Calculated properties

When tricarbonyl(trimethylenemethane)ruthenium adsorbed on amorphous InGaZnO4 with 6.9 OH per 100 Å² of surface (cell footprint 1.16 nm², gas pressure set to 10 Pa) is calculated with transition-state theory on optB88-vdW//r²SCAN+rVV10 (remark: not checked against measurements; one patch of a glass that a learned potential made; the slab has a lower form), the log10 of the equilibrium fractional coverage of the molecular (non-dissociated) precursor state at 250 °C, ignoring its reactions is -4.9.